DFT results

| Compound | Case | Theory | Remark | ν_harm [1/cm] |
|---|---|---|---|---|
| low quartz (silicon dioxide) | B–Na complex (B_Si–Na_i), charge 0, C1 symmetry, local vibrational mode: the 2nd highest of 3, in a phonon gap | PBEsol at r2SCAN's lattice | its lab check passed, but had no case like this | 943 |